* amorphous Si36N22C28H54 (SiCN:H, [H] = 39 at.%), one Kr atom, most stable site in a single supercell, center 2.37 Å from the nearest unperturbed host atom, shortest guest–host distance d(Kr–H) = 2.42 Å: PBE0-D3(BJ) on r²SCAN+rVV10 geometries (remark: not checked against measurements; the glass is a bond-switching model) dissolution energy (referenced to the free gas, negative if favorable) -0.06 eV
* MoC (molybdenum monocarbide) (P-6m2), point defect Cu(Mo): RPBE on r²SCAN geometries (remark: not checked against measurements) dissolution energy of Cu with elemental bulk Cu and Mo as reference states 3.94 eV
* Rh (rhodium) (Fm-3m), point defect Cl(i), energetically favored site, chlorine surrounded by 6 Rh, supplied by HCl decomposition giving off H2: DFT (r2SCAN) (remark: not checked against measurements; the small cell strains the interstitial, raising its energy) dissolution energy neglecting zero-point vibrations 6.25 eV, dissolution energy including zero-point vibrational energy 6.27 eV
* Ir (iridium) (Fm-3m), point defect Br(i), lowest-energy site, Br coordinated by 4 Ir, relative to gas-phase Br2: PBEsol on rescaled r²SCAN geometries (remark: not checked against measurements; the small cell strains the interstitial, raising its energy) dissolution energy neglecting zero-point vibrations 10.96 eV, dissolution energy with r2SCAN zero-point correction 11.02 eV
* single Li impurity atom in glassy SiOₓ with x = 1.75, q = +1, midgap Fermi level, mean over the most stable site in each supercell: PBEsol on r²SCAN geometries (remark: not checked against measurements; the glass is a bond-switching model) E_sol (ref. bulk Li) -1.01 eV, solution energy referenced to the isolated Li atom -2.68 eV
* a-C:H (36 at.% H, C96H54), one triplet O2 molecule, most stable site in a single supercell, center 2.63 Å from the nearest unperturbed host atom, shortest guest–host distance d(O–H) = 2.55 Å: r²SCAN+rVV10 (remark: not checked against measurements; the glass is a bond-switching model; the search can miss sites where the gas takes an electron or reacts; another electronic state may be lower) dissolution energy (referenced to the free gas, negative if favorable) -0.32 eV, change in zero-point energy on dissolution 0.01 eV
* porous organosilicate glass (SiCOH) with a CH3:Si ratio of 2:3 (Si27C18O45H54 model), one Xe atom, most stable site in a single supercell, center 2.48 Å from the nearest unperturbed host atom, shortest guest–host distance d(Xe–H) = 3.18 Å: PBE0-D3(BJ) on r²SCAN+rVV10 geometries (remark: not checked against measurements; the glass is a bond-switching model) dissolution energy (referenced to the free gas, negative if favorable) -0.31 eV
* single interstitial Mo atom in a-Ta2O5, q = +5, midgap Fermi level, mean over the most stable site in each supercell: r²SCAN+rVV10 on r²SCAN geometries (remark: not checked against measurements; a learned potential made the glass) E_sol (ref. bulk Mo) -2.06 eV, solution energy referenced to the isolated Mo atom -8.05 eV
* Ta (tantalum) (Im-3m), point defect F(i), lowest-energy site, F coordinated by 6 Ta, relative to gas-phase F2: PBEsol on rescaled r²SCAN geometries (remark: not checked against measurements) dissolution energy neglecting zero-point vibrations -1.27 eV, dissolution energy with r2SCAN zero-point correction -1.24 eV
* an extra Pd atom in amorphous Ti37Al27C36, relaxed from the largest voids, mean over sites: RPBE on r²SCAN geometries (remark: not checked against measurements; a learned potential made the glass) E_sol (ref. bulk Pd) -0.89 eV
* W2C (ditungsten carbide) (P-31m), point defect Cu(W), rich limits from the elemental reference phases or the onset of spontaneous vacancy formation, neglecting secondary compound phases: PBEsol on r²SCAN geometries (remark: not checked against measurements) solution energy of Cu under W-rich conditions, relative to bulk Cu 1.28 eV, solution energy of Cu under C-rich conditions, relative to bulk Cu 1.18 eV
* HfN (Fm-3m), Si on N's site: optB86b-vdW on r²SCAN geometries (remark: not checked against measurements) heat of solution of silicon (references: bulk Si, N2) 5.94 eV
* TiC (Fm-3m), H trapped at a vacancy of Ti, H next to 5 Ti, host C displaced off the lattice sites, including the vacancy's formation, H taken from H2 gas, removed Ti referred to the pure element: DFT (r2SCAN) (remark: not checked against measurements) dissolution energy neglecting zero-point vibrations 5.66 eV, dissolution energy including zero-point vibrational energy 5.69 eV
* IrSi (iridium monosilicide) (Pnma), point defect H(i), H at its most stable position, relative to H2 gas: r²SCAN+rVV10 on rescaled r²SCAN geometries (remark: not checked against measurements) dissolution energy neglecting zero-point vibrations 0.59 eV, dissolution energy with r2SCAN zero-point correction 0.60 eV
* WN (tungsten mononitride) (Pm-3m), point defect Mn(N): PBEsol on r²SCAN geometries (remark: not checked against measurements) heat of solution of manganese (references: bulk Mn, N2) 1.73 eV
* single interstitial Na atom in a-La2Si2O7, q = +1, midgap Fermi level, mean over the most stable site in each supercell: DD-PBE0 on r²SCAN geometries (remark: not checked against measurements; a learned potential made the glass) solution energy referenced to the isolated Na atom -3.00 eV
* TiAl3 (titanium trialuminide) (I4/mmm), point defect O(i), lowest-energy site, O referenced to H2O with H2 as by-product: r²SCAN+rVV10 on rescaled r²SCAN geometries (remark: not checked against measurements) dissolution energy neglecting zero-point vibrations 0.13 eV, dissolution energy with r2SCAN zero-point correction -0.11 eV
* extra Pb atom in amorphous fluorosilicate glass (SiOF) with 7% F, q = +1, midgap Fermi level, mean over the most stable site in each supercell: DFT (r2SCAN) (remark: not checked against measurements; the glass is a bond-switching model) E_sol (ref. bulk Pb) 1.54 eV, solution energy referenced to the isolated Pb atom -1.27 eV
* single interstitial Ge atom in a-Al2O3, q = +4, midgap Fermi level, mean over the most stable site in each supercell: DFT (r2SCAN) (remark: not checked against measurements; a learned potential made the glass) E_sol (ref. bulk Ge) 4.05 eV, solution energy referenced to the isolated Ge atom 0.18 eV
* amorphous Si46N32C26H28 (SiCN:H, [H] = 21 at.%), one CO2 molecule, most stable site in a single supercell, center 2.44 Å from the nearest unperturbed host atom, shortest guest–host distance d(C–H) = 2.52 Å: r²SCAN+rVV10 (remark: not checked against measurements; the glass is a bond-switching model; for the intact gas, which may also react with the glass) dissolution energy (referenced to the free gas, negative if favorable) -0.46 eV, change in zero-point energy on dissolution 0.02 eV
* single interstitial Mg atom in a-SiO2, q = +1, midgap Fermi level, mean over the most stable site in each supercell: PBEsol on r²SCAN geometries (remark: not checked against measurements; a learned potential made the glass) E_sol (ref. bulk Mg) 0.64 eV, solution energy referenced to the isolated Mg atom -1.08 eV
* Ti2N (P42/mnm), Ru on N's site: RPBE on r²SCAN geometries (remark: not checked against measurements) heat of solution of ruthenium (references: bulk Ru, N2) 6.39 eV
* amorphous Si28B24N54C8H10 cell representing SiBCN with 8 at.% H, one H2 molecule, most stable site in a single supercell, center 3.01 Å from the nearest unperturbed host atom, shortest guest–host distance d(H–N) = 2.64 Å: rev-vdW-DF2 on r²SCAN+rVV10 geometries (remark: not checked against measurements; the glass is a bond-switching model; for the intact gas, which may also react with the glass) dissolution energy (referenced to the free gas, negative if favorable) -0.21 eV
* CuAl2 (copper dialuminide) (I4/mcm), bound S–vacancy pair, with the vacancy on the Cu site,, S surrounded by 5 Al and 1 Cu, one Al transferred from the Al to the Cu sublattice, including the cost of creating the vacancy, S from H2S decomposition with H2 evolution, removed Cu relative to the pure element: DFT (r2SCAN) (remark: not checked against measurements) dissolution energy neglecting zero-point vibrations 1.22 eV, dissolution energy including zero-point vibrational energy 1.13 eV